Calculated properties

- Mo(110)-(2×1) with 0.5 ML of O in threefold hollow sites, B atom (in BCl2; bonded to 2 Cl, and to O of the surface) of reacted BCl3 (split into BCl2 (on Mo and O) and Cl (on Mo)), adsorption density 0.89 nm⁻²: r2SCAN+rVV10 (remark: other products may be lower) shortest bond length B-Cl 1.73 Å, longest bond length B-Cl 1.83 Å, bond length B-O (to the surface) 1.32 Å, height above the adsorbate-free surface's top heavy atom 1.6 Å